DFT results

Compound  Symmetry  System  Method  Remark  Result
tetragonal Ti₄IrAu  P4/mmm  -  LAK  doubtful: the average over energy may be far from the value at the Fermi level itself, and can even change the other way  density of states within about 0.2 eV of the Fermi level 0.410 states/eV per atom
tetragonal ZrAgSi  I4/mmm  -  WC  -  density of states within about 0.2 eV of the Fermi level 0.284 states/eV per atom
monoclinic Y₃CoTe  P2₁/m  sheared by +1.5% between the [010] and [100] axes  HSE12s  doubtful: the cells may differ in a second way, such as a distortion that only some of them made, so their differences needn't come from the stated change  density of states within about 0.2 eV of the Fermi level 0.439 states/eV per atom; energy relative to the unstrained cell -7.086 meV/atom; shear stress -0.023 GPa
hexagonal Ba₂PdNiSb₂  P6̄m2  +2.4% biaxial strain parallel to (0001)  DFT-LDA  -  density of states within about 0.2 eV of the Fermi level 1.033 states/eV per atom; spin polarisation near the Fermi level -13.10 %; largest spin moment on one atom 0.234 μB